{"compound": "ZrIr2Cu", "space_group": "P4/mmm, no. 123", "method": "PBEsol", "atomic volume [Å^3/atom]": 15}